Simulation summary

| Compound | Symmetry | System | Functional | Result |
|---|---|---|---|---|
| ordered Ga0.25Al0.75N | Amm2 | - | r2SCAN | length of lattice vector a 3.113 Å; b-axis length 6.227 Å; lattice parameter c 8.797 Å; density ρ 4.025 g/cc; mean nearest-neighbour (NN) spacing 1.894 Å; shortest bond length from Ga to its first coordination sphere 1.937 Å |
| VNi5 | C2/m | +1.5% uniaxial strain along [001] | r2SCAN | length of lattice vector a 7.908 Å; b-axis length 3.419 Å; lattice parameter c 5.052 Å; density ρ 8.866 g/cc; mean nearest-neighbour (NN) spacing 2.444 Å; shortest bond length from Ni to its first coordination sphere 2.443 Å |